Computed values

Task: estimate the PBEsol result for SrLuAgS<sub>3</sub> in Cmcm.
Answer: ΔE<sub>f</sub> -1.6 eV atom⁻¹

Experiment gives LaNi4Al (P6/mmm) a formation enthalpy of -246.8 kJ/mol (298 K).
Task: estimate the PET-OMat-S (machine-learned potential) result for LaNi<sub>4</sub>Al in Cmmm.
Answer: ΔE<sub>f</sub> -0.5 eV atom⁻¹

Q: What does r2SCAN+SOC give for CaZrSb in P4/nmm?
A: The ΔE<sub>f</sub> is -0.9 eV atom⁻¹.

Task: estimate the r²SCAN result for SnGeMo2O8 in Imm2 (remark: not the ground state).
Answer: ΔE<sub>f</sub> -1.9 eV atom⁻¹

Task: estimate the vdW-DF-cx result for Ba4PBiO in I4mm.
Answer: ΔE<sub>f</sub> -1.7 eV atom⁻¹

Q: What does r2SCAN+rVV10 give for ScAgSe<sub>2</sub> in C2/m (remark: doubtful: it includes the strain energy of another functional's geometry)?
A: The ΔE<sub>f</sub> is -1.3 eV atom⁻¹.

Q: What does PET-MAD-S 1.6 (machine-learned potential) give for Ca<sub>3</sub>S<sub>2</sub>Se in P-3m1?
A: The ΔE<sub>f</sub> is -2.4 eV atom⁻¹.

Task: estimate the r2SCAN+D3(BJ)-ATM+SOC result for Lu<sub>3</sub>GeS<sub>2</sub> in P-3m1.
Answer: ΔE<sub>f</sub> -1.8 eV atom⁻¹

Q: What does MS2 give for Li<sub>2</sub>CdSiSe<sub>2</sub>Te<sub>2</sub> in Fmm2 (remark: doubtful: it includes the strain energy of another functional's geometry)?
A: The ΔE<sub>f</sub> is -0.7 eV atom⁻¹.

Q: What does WC give for Ti<sub>2</sub>WIn in P4/mmm?
A: The ΔE<sub>f</sub> is -0.2 eV atom⁻¹.

Q: What does PET-OMAD-S (machine-learned potential) give for In2Al4P5Bi in P3m1?
A: The ΔE<sub>f</sub> is -0.3 eV atom⁻¹.

Task: estimate the PBEsol result for Ge<sub>3</sub>Se<sub>5</sub>O in P1.
Answer: ΔE<sub>f</sub> -0.4 eV atom⁻¹

Task: estimate the mBEEF result for Rh4IrAl5 in P4/mmm (remark: doubtful: it includes the strain energy of another functional's geometry).
Answer: ΔE<sub>f</sub> -1.3 eV atom⁻¹

Task: estimate the HSE06 result for Y<sub>2</sub>Fe<sub>2</sub>Ga in Immm (remark: doubtful).
Answer: ΔE<sub>f</sub> -0.2 eV atom⁻¹

Q: What does WC give for double perovskite Ba2YSbO6 in Fm-3m?
A: The ΔE<sub>f</sub> is -2.8 eV atom⁻¹.

Task: estimate the optB88-vdW result for Sr<sub>2</sub>La<sub>4</sub>Pd<sub>3</sub>Pt<sub>3</sub> in I4/mmm (remark: doubtful: it includes the strain energy of another functional's geometry).
Answer: ΔE<sub>f</sub> -1.0 eV atom⁻¹

Task: estimate the LDA result for Sc2PtPd in P4/mmm.
Answer: ΔE<sub>f</sub> -1.1 eV atom⁻¹

Q: What does PET-OMAD-S (machine-learned potential) give for BaSr<sub>2</sub>Mg in P4mm?
A: The ΔE<sub>f</sub> is 0.0 eV atom⁻¹.

Q: What does PBEsol give for Ca<sub>2</sub>Y<sub>4</sub>PtAu<sub>5</sub> in I4/mmm?
A: The ΔE<sub>f</sub> is -0.9 eV atom⁻¹.

As measured, Na2O (α, cubic) has a formation enthalpy of -418 kJ/mol, or -1.44 eV/atom (298 K).
Task: estimate the LDA result for sodium monoxide (Na<sub>2</sub>O) in P4<sub>2</sub>/mnm.
Answer: ΔE<sub>f</sub> -1.4 eV atom⁻¹

Task: estimate the BLYP result for Mn<sub>3</sub>FeNi<sub>2</sub> in P4/mmm (remark: doubtful: it includes the strain energy of another functional's geometry).
Answer: ΔE<sub>f</sub> 0.0 eV atom⁻¹

Task: estimate the HSE06 result for Na<sub>2</sub>TiTeO<sub>6</sub> in R-3.
Answer: ΔE<sub>f</sub> -2.0 eV atom⁻¹

Task: estimate the r2SCAN+rVV10 result for GeMoCSn in P-4m2.
Answer: ΔE<sub>f</sub> 0.7 eV atom⁻¹

Q: What does PET-MAD-S 1.6 (machine-learned potential) give for InGa<sub>3</sub>Sb<sub>4</sub> in P-4m2?
A: The ΔE<sub>f</sub> is -0.2 eV atom⁻¹.

Q: What does PET-MAD-S 1.6 (machine-learned potential) give for TiV2SiC4 in Pmm2?
A: The ΔE<sub>f</sub> is -0.1 eV atom⁻¹.

Task: estimate the PBEsol result for Au2CdSnS3Te in Cm.
Answer: ΔE<sub>f</sub> -0.2 eV atom⁻¹

Q: What does LDA give for Mg<sub>2</sub>Cd<sub>3</sub>ZnO<sub>6</sub> in C2 (remark: doubtful: it includes the strain energy of another functional's geometry)?
A: The ΔE<sub>f</sub> is -1.8 eV atom⁻¹.

Q: What does WC give for CsSrP in P4/nmm (remark: doubtful: it includes the strain energy of another functional's geometry)?
A: The ΔE<sub>f</sub> is -0.8 eV atom⁻¹.

Q: What does r²SCAN give for NaCdSb in P6<sub>3</sub>/mmc?
A: The ΔE<sub>f</sub> is -0.4 eV atom⁻¹.

Task: estimate the r2SCAN+D3(BJ)-ATM result for Al<sub>2</sub>TaNbO<sub>8</sub> in Immm (remark: doubtful: it includes the strain energy of another functional's geometry).
Answer: ΔE<sub>f</sub> -3.1 eV atom⁻¹

Q: What does PET-MAD-S 1.6 (machine-learned potential) give for GaIn4As3Bi2 in R3m?
A: The ΔE<sub>f</sub> is -0.2 eV atom⁻¹.

Q: What does BLYP give for AgAuCd<sub>2</sub>Ga<sub>2</sub>Te<sub>6</sub> in P1?
A: The ΔE<sub>f</sub> is -0.3 eV atom⁻¹.